Calculated properties

Formula & Space group & Theory & Result \\
\hline
Ba$_2$Sr$_4$C$_9$ & C2/m, No. 12 & DFT-r2SCAN & atomic volume 18 Å³/atom \\
KZr4N5 & R-3m & DFT-PBEsol & formation enthalpy -1.6 eV per atom \\
Sr$_4$AgTe$_5$ & I4/m, No. 87 & DFT-r2SCAN & formation enthalpy -1.5 eV per atom \\
vanadium(IV) oxide(M1) & - & DFT-r2SCAN & maximum local magnetic moment 0.86 μB; magnetic polarization J 0.40 T; magnetic energy difference ΔE = E$_{other}$ − E$_{FM}$ (lowest-energy other order) 55 meV per magnetic atom \\